We ran transition-state theory on ωB97M-V//r2SCAN+rVV10 on the reaction MeSO3H → O3SMe* + H* (by O-H scission, opening one of the surface's Si-O bonds; MeSO3H = methanesulfonic acid) on amorphous SiO2 with 4.1 OH/nm² (1.45 nm² slab cell, gas phase at 10 Pa) (remark: r2SCAN+rVV10 missed its lab check on sticking probabilities; a lower path may exist; one patch of a glass that a learned potential made; the product can fall back, so it assumes a further step that takes 1 s; the slab has a lower form; with estimated vibrations) and found that its log10 of the net turnover frequency in s⁻¹ at 150 °C, neglecting competing reactions is -4.5, its log10 of the net turnover frequency in s⁻¹ at 250 °C, neglecting competing reactions is -4.9, its log10 of the net turnover frequency in s⁻¹ at 350 °C, neglecting competing reactions is -6.7 and its log10 of the net turnover frequency in s⁻¹ at 450 °C, neglecting competing reactions is -8.0.

When the reaction C3H7Cl2Si* + H* → C3H8 + Cl2Si* at a full inhibitor layer of trichloro(propyl)silane (bound by Si(nPr)Cl3 + H* → SiC3H7Cl2* + HCl; 2.6 per nm²) on a-Si3N4 slab terminated by NH2 (4.3 nm⁻²) and NH (4.3 nm⁻²) (A = 1.16 nm² per cell) is calculated with transition-state theory on r2SCAN+rVV10 (remark: this method missed its lab check on layers' densities and losses; its edge-sharing tetrahedra may be unusually reactive; one patch of a glass that a learned potential made; the loss may only thin the layer; the slab has a lower form; with estimated vibrations), the log10 of the net turnover frequency in s⁻¹ at 150 °C, neglecting competing reactions is -25.4, the log10 of the net turnover frequency in s⁻¹ at 250 °C, neglecting competing reactions is -18.0, the log10 of the net turnover frequency in s⁻¹ at 350 °C, neglecting competing reactions is -12.9 and the log10 of the net turnover frequency in s⁻¹ at 450 °C, neglecting competing reactions is -9.3.